DFT results

## PtIrScMg in F4̄3m
DFT-r2SCAN results
dimensionless electron–phonon coupling λel-ph: 0.083
electronic mean free path at T = 300 K: 37.41 nm

## Ir₃W in Pm3̄m
DFT-r2SCAN results
dimensionless electron–phonon coupling λel-ph: 0.533
electronic mean free path at T = 300 K: 5.125 nm

## platinum (Pt), -0.5% biaxial strain in the (110) plane
DFT-PBEsol results
dimensionless electron–phonon coupling λel-ph: 0.524
electronic mean free path at T = 300 K: 6.061 nm
lab value: unstrained Pt (Fm-3m): electron–phonon coupling constant = 0.6 (empirical, from tunnelling, Tc and specific heat)

## MnP-type NiSi in Pnma, +1.5% biaxial strain in the (001) plane
DFT-PBEsol results
dimensionless electron–phonon coupling λel-ph: 0.211
electronic mean free path at T = 300 K: 15.16 nm

## LaMg₂Ca in Fm3̄m
DFT-r2SCAN results
dimensionless electron–phonon coupling λel-ph: 0.534
electronic mean free path at T = 300 K: 3.753 nm

## Ta₂CSi in Pmc2₁
DFT-r2SCAN results
dimensionless electron–phonon coupling λel-ph: 0.610
electronic mean free path at T = 300 K: 3.991 nm

## Al₅Cd in P1̄
DFT-PBEsol results
remark: doubtful: the cells may differ in a second way, such as a distortion that only some of them made, so their differences needn't come from the stated change
dimensionless electron–phonon coupling λel-ph: 0.513
electronic mean free path at T = 300 K: 13.27 nm

## palladium (Pd), +1.2% uniaxial strain along [110]
DFT-PBEsol results
dimensionless electron–phonon coupling λel-ph: 0.337
electronic mean free path at T = 300 K: 7.560 nm

## TaWMo2P4 in Pmm2
DFT-r2SCAN results
dimensionless electron–phonon coupling λel-ph: 0.312
electronic mean free path at T = 300 K: 7.439 nm

## Al₂PdAg in Fm3̄m
DFT-r2SCAN results
dimensionless electron–phonon coupling λel-ph: 0.332
electronic mean free path at T = 300 K: 17.94 nm

## Sc₃S₄ in I4/mmm, +1.6% biaxial strain in the (100) plane, other dimensions held
DFT-r2SCAN results
dimensionless electron–phonon coupling λel-ph: 0.280
electronic mean free path at T = 300 K: 8.017 nm

## orthorhombic NiGe in Pnma, +1.5% uniaxial strain along [010]
DFT-PBEsol results
dimensionless electron–phonon coupling λel-ph: 0.198
electronic mean free path at T = 300 K: 14.18 nm

## Ti₃C₂ in C2/m
DFT-r2SCAN results
dimensionless electron–phonon coupling λel-ph: 0.232
electronic mean free path at T = 300 K: 8.922 nm

## SrCaAuAg in F-43m
DFT-r2SCAN results
dimensionless electron–phonon coupling λel-ph: 0.429
electronic mean free path at T = 300 K: 7.394 nm

## TaBe in Cmcm, on the lattice of BeZr
DFT-PBEsol results
dimensionless electron–phonon coupling λel-ph: 1.147
electronic mean free path at T = 300 K: 1.685 nm

## Pt₇Hf in Fm3̄m
DFT-r2SCAN results
dimensionless electron–phonon coupling λel-ph: 0.371
electronic mean free path at T = 300 K: 5.863 nm

## Ca3InO in Pm-3m, at 2 GPa
DFT-r2SCAN results
remark: doubtful
dimensionless electron–phonon coupling λel-ph: 0.419

## ZnRhCa in Imma
DFT-r2SCAN results
dimensionless electron–phonon coupling λel-ph: 0.325
electronic mean free path at T = 300 K: 6.972 nm

## TiPtPd2 in Cmcm
DFT-r2SCAN results
dimensionless electron–phonon coupling λel-ph: 0.196
electronic mean free path at T = 300 K: 20.14 nm

## Ir₂ZrSc in Cmmm
DFT-r2SCAN results
dimensionless electron–phonon coupling λel-ph: 0.432
electronic mean free path at T = 300 K: 11.37 nm

## TiTaWPt in F-43m
DFT-r2SCAN results
dimensionless electron–phonon coupling λel-ph: 0.607
electronic mean free path at T = 300 K: 3.123 nm

## ZnAl in Cm, on the lattice of AlCu
DFT-r2SCAN results
dimensionless electron–phonon coupling λel-ph: 0.450
electronic mean free path at T = 300 K: 14.22 nm

## CaAuAg in Imma, on the lattice of CaRhAg
DFT-r2SCAN results
dimensionless electron–phonon coupling λel-ph: 0.386
electronic mean free path at T = 300 K: 8.969 nm

## NbW2Mo in Fm-3m
DFT-PBEsol results
remark: doubtful: two programs disagree under PBEsol
dimensionless electron–phonon coupling λel-ph: 0.295